Compound  Space group  System  Theory  Result  expt.
Co2MnGa  P4/mmm  started as P4/mmm (form 1)  r²SCAN-L  DOS within ~0.2 eV of EF 0.739 states/eV per atom; Fermi velocity averaged over the Fermi surface 2.569 10⁵ m/s; spin polarization near the Fermi level 62.61 %; maximum atom-resolved spin moment 2.919 Bohr magnetons  Co2MnGa (L21, Fm-3m): ordered moment = 3 μB (for Mn)
orthorhombic Hf3WCo2Ge3  #38  -  DFT-PBEsol  DOS within ~0.2 eV of EF 0.539 states/eV per atom; arithmetic mean of the Voigt and Reuss shear moduli 95.37 GPa; VRH Young's modulus 244.9 GPa; VRH Poisson's ratio 0.284; longitudinal wave velocity of the polycrystalline aggregate 4.999 km s⁻¹; isotropic aggregate VS 2.746 km s⁻¹  -
UCo4Sn  F-43m  +1.5% uniaxial strain along [111], other dimensions held  DFT-PBEsol  DOS within ~0.2 eV of EF 1.281 states/eV per atom; E_strained − E_unstrained 2.879 meV/atom; uniaxial stress (+ tensile, − compressive) 4.394 GPa  -
tetragonal Fe5PtPd3Ni  #99  (100) in-plane biaxial strain of -1.5%  SOGGA  DOS within ~0.2 eV of EF 0.705 states/eV per atom; spin polarization near the Fermi level -55.26 %; maximum atom-resolved spin moment 2.856 Bohr magnetons  -
tetragonal IrRhGa4  #123  -  DFT (LDA)  DOS within ~0.2 eV of EF 0.468 states/eV per atom  -
cubic LaPd2  #227  -  DFT-HSE06  DOS within ~0.2 eV of EF 0.268 states/eV per atom  -
tetragonal ScPt5Sb  #123  pressurized to 4.5 GPa  optB88-vdW  DOS within ~0.2 eV of EF 0.164 states/eV per atom  -
monoclinic MoRu6  #12  (001) in-plane biaxial strain of -2.4%  optB86b-vdW  DOS within ~0.2 eV of EF 1.033 states/eV per atom  -